DFT results

tetragonal ordered SnS0.4Se0.2Te0.4 (space group I4mm) by PET-MAD-S 1.6 (machine-learned potential) (remark: without LO-TO splitting) => highest Γ-point phonon frequency 226 cm⁻¹
rhombohedral Mg4Au3Ga (space group R-3m) by MS-PBEl => mean atomic volume 17.8 Å3/atom
trigonal NiGeS3 (space group P-31m) by r2SCAN+rVV10 (remark: doubtful) => D(E) averaged from about 0.2 eV below to about 0.2 eV above E_F 0.336 states/eV per atom
rhombohedral YRhH6 (space group R-3m), uniaxial strain ∥ [0001]: -3% by PBEsol+DMFT => maximum dynamically screened moment of a d shell in the paramagnetic state 0.000 Bohr magnetons, maximum instantaneous local moment of a d shell 1.123 Bohr magnetons
tetragonal TaPdNi2 (space group P4/mmm), in the TaFeNi2 lattice by DFT-LDA => theoretical VBM–CBM gap 0.00 eV
trigonal Al5RhPt2 (space group P3m1) by DFT (PBEsol) => mean atomic volume 15.1 Å3/atom
monoclinic ordered GaI0.5Br0.5 (space group C2/m), ε_biax = -2.4% in the (001) plane by PET-MAD-S 1.6+D3(BJ) (machine-learned potential) => mean atomic volume 33.1 Å3/atom
monoclinic AgBi3O6 (space group P2/m) by r2SCAN meta-GGA => ρ 9.020 g/cm³, nearest-neighbor distance averaged over all atoms 2.145 Å, unit-cell edge length a 3.944 Å, b-axis lattice constant 5.686 Å, unit-cell edge length c 6.957 Å, conventional unit cell angle β 101.4 degrees
tetragonal UPS (space group I4/mmm) by HSE06 hybrid DFT => D(E) averaged from about 0.2 eV below to about 0.2 eV above E_F 0.297 states/eV per atom, spin polarization near E_F 20.05 %, highest spin moment of any atom 1.833 Bohr magnetons [experimental value: UPS (ZrSiS type, P4/nmm): ordered moment = 1.6 μB (for U)]
tetragonal ScMnGa (space group P4/nmm) by PBEsol+DMFT => theoretical VBM–CBM gap 0.00 eV
TiCoGe (space group P-62m) by TM => theoretical VBM–CBM gap 0.00 eV
monoclinic ordered Zr0.5Ti0.5S2 (space group P2/m), ε_biax = -1.5% in the (100) plane by optB88-vdW => E_strained − E_unstrained 5.080 meV atom⁻¹, mean in-plane stress σ_∥ (positive = tensile) -2.622 GPa